{"formula": "rutile WO2", "sg": "P42/mnm", "case": "(110) surface, 3.5 Å film", "xc": "GGA-PBE", "WF [eV]": 5.66, "observed": "WO2 (P21/c): work function 4.95 eV"}